Computed values

Calculations on the barium neptunium tin sulfide Ba2NpSnS6 (P2_1/c) with r2SCAN+rVV10 yield a magnitude of ms(Np) with SOC of 2.73 Bohr magnetons and a total spin magnetization with SOC of 2.86 μB per formula unit.
With r2SCAN+U, we obtain for the potassium thallium uranium chloride K2TlUCl8 (P2/m) a magnitude of ms(U) with SOC of 1.03 Bohr magnetons and a total spin magnetization with SOC of 0.93 μB per formula unit.
With r2SCAN+U, we obtain for the nickel neptunium molybdenum oxide NiNpMoO6 (P-31c) a magnitude of ms(Ni) with SOC of 1.65 Bohr magnetons, a magnitude of ms(Np) with SOC of 1.27 Bohr magnetons, a magnitude of ms(Mo) with SOC of 1.04 Bohr magnetons and a total spin magnetization with SOC of 0.93 μB per formula unit.
With r2SCAN+U, we obtain for the barium americium tungsten oxide Ba2AmWO6 (C2/m) a magnitude of ms(Am) with SOC of 5.11 Bohr magnetons and a magnitude of ms(W) with SOC of 0.43 Bohr magnetons.
With r2SCAN meta-GGA, we obtain for the copper manganese tin sulfide CuMnSnS4 (Imma) a magnitude of ms(Mn) with SOC of 3.89 Bohr magnetons and a total spin magnetization with SOC of 4.00 μB per formula unit.
With r2SCAN meta-GGA, we obtain for the rubidium barium neptunium oxide Rb3Ba2NpO6 (C2/m) a magnitude of ms(Np) with SOC of 1.70 Bohr magnetons and a total spin magnetization with SOC of 1.87 μB per formula unit.
With r2SCAN meta-GGA, we obtain for the potassium americium oxide KAmO4 (C2/c) a magnitude of ms(Am) with SOC of 1.97 Bohr magnetons and a magnitude of ms(O) with SOC of 0.15 Bohr magnetons.
With r2SCAN meta-GGA, we obtain for the Np-Mn-Ir compound Np2MnIr3 (R-3m) a magnitude of ms(Np) with SOC of 3.36 Bohr magnetons, a magnitude of ms(Mn) with SOC of 3.46 Bohr magnetons, a magnitude of ms(Ir) with SOC of 0.22 Bohr magnetons and a total spin magnetization with SOC of 3.54 μB per formula unit.
With r2SCAN meta-GGA, we obtain for the Ti-Fe-Ir compound Ti4FeIr (P4/mmm) a magnitude of ms(Fe) with SOC of 0.87 Bohr magnetons and a total spin magnetization with SOC of 0.27 μB per formula unit.
Calculations on BiFe2PaO8 (I-4m2) with r2SCAN+U yield a magnitude of ms(Fe) with SOC of 3.69 Bohr magnetons.
Calculations on the ytterbium silicide Yb5Si3 (P6_3/mcm) with r2SCAN meta-GGA yield a magnitude of ms(Yb) with SOC of 0.21 Bohr magnetons and a total spin magnetization with SOC of 0.92 μB per formula unit.
With r2SCAN+rVV10, we obtain for CmSb3S6 (P2_1/m) a Cm spin moment magnitude (with SOC) of 6.55 Bohr magnetons.